First-principles data

Ru(0001), with a quarter layer of O in hcp hollows (2×2), C atom (in C5H5; bonded to H and 2 C, and to Ru of the surface; C-C 1.42 to 1.46 Å, C-surface Ru 2.40 Å; one of 2 alike) of the adsorbed product of the step RuCp2 → Ru(C5H5)* + C5H5*, coverage 0.99 per nm²
functional: r2SCAN on r2SCAN+rVV10 geometries
remark: the product may have lower forms
Bader charge of C (ground state): -0.16 e
Bader charge of C (with the core hole, counting its charge): -1.21 e
adsorbate's gain of Bader electrons with the core hole (which overstates the charge transfer): 0.83

β-Si3N4 (space group P63/m), silicon–nitrogen divacancy, charge +1, spin 1, on the N site with 3 Si at a mean 1.73 Å, about C1 symmetry, nucleus: Si with 4 N at 1.70 to 1.75 Å, 1.7 Å from the atom with the most spin
functional: HSE06
net spin on the atom (in its Voronoi cell): 0.000 electrons
net s spin on the atom (in its PAW sphere): -0.003 electrons
net p spin on the atom (in its PAW sphere): -0.007 electrons
net d spin on the atom (in its PAW sphere): 0.008 electrons

Ti(CH3CH(CH2)CH3)F3* → Ti(CH3C(CH2)CH3)F3* + H* on the Al-terminated Al3Ti(110) surface
functional: r2SCAN+rVV10//rev-vdW-DF2
remark: this method puts whole depositions too far uphill
reaction energy (each species adsorbed separately): 0.53 eV

adsorbed NO on the Si-terminated (112) surface of tetragonal MoSi2, simulation cell of 1.24 nm² in the surface plane
functional: rev-vdW-DF2
remark: not checked against measurements; the surface itself rearranges
mean adsorption energy per adsorbate (negative if bound) (3.2 per nm²): -2.66 eV
mean adsorption energy per adsorbate (negative if bound) (4.8 per nm²): -2.67 eV
mean adsorption energy per adsorbate (negative if bound) (9.7 per nm²): -2.53 eV

gas-phase DI channel e⁻ + HfH3Cl → 2e⁻ + HfH3⁺ + Cl
functional: ωB97M-V//ωB97X-D3(BJ)
remark: not checked against measurements
thermochemical threshold energy at 0 K: 12.92 eV

diamond cubic Si (space group Fd-3m), Hf interstitial, charge +1, spin 3/2, about Td symmetry, nucleus: Si with 4 Si at 2.34 to 2.46 Å and 1 Hf at 2.80 Å, 2.8 Å from the atom with the most spin, mean of 6 alike
functional: PBEsol on HSE06 geometries
remark: the isotropic part lacks core polarization
isotropic ²⁹Si hyperfine coupling a: -0.57 MHz
axial ²⁹Si hyperfine coupling b (A∥ = a + 2b): -3.18 MHz

Ta_Mo defect in freestanding single-layer 2H-MoS2 at +4% biaxial strain
functional: dielectric-dependent range-separated hybrid r2SCAN
remark: a charge is only barely stable
highest stable charge: 1 e
lowest stable charge: -1 e

amorphous In-Ga-Zn-O (In:Ga:Zn = 1:1:2), Zn atom (bonded to 4 O; 3.18 Å from the defect) at an O vacancy (charge +2; the missing O was bonded to 2 In and 2 Zn; nearest metals Zn at 1.7 Å, In at 2.6 Å, Ga at 3.0 Å, Zn at 3.1 Å and Zn at 3.2 Å)
functional: HSE06 on r2SCAN geometries
remark: such values missed their lab check; a learned potential made the glass; includes a lasting rearrangement of the glass
quadrupole coupling C_Q of ⁶⁷Zn: -29.9 MHz